First-principles data

When CaTiS3 (calcium titanium sulfide) (Pm-3m) is calculated with r2SCAN, the reflectance at 589 nm is 52.80 %, the refractive index at 589 nm is 4.341, the extinction coefficient at 589 nm is 2.874, the refractive index at 193 nm is 1.252 and the extinction coefficient at 193 nm is 1.207. When CoNiSi (P63/mmc) is calculated with optB88-vdW (remark: doubtful: it includes the strain energy of another functional's geometry), the formation energy is -0.38 eV per atom. We ran PBEsol on Mn13Co2 (C2/m) (remark: doubtful) and found that its lattice constant a is 10.43 Å, its lattice constant b is 3.457 Å, its lattice constant c is 8.879 Å, its density is 8.805 g/cm³, its mean distance to the nearest neighbour is 2.414 Å and its β of the conventional cell is 101.4 °. We ran LDA on MnHfF6 (R-3) (remark: doubtful: it includes the strain energy of another functional's geometry) and found that its formation energy is -3.36 eV per atom.